DFT results

According to WC, Hf4AlPb (I422) (remark: doubtful: it includes the strain energy of another functional's geometry) has an energy of mixing from Hf2Pb and Hf2Al in the I4/mcm structure of -22.04 meV/atom.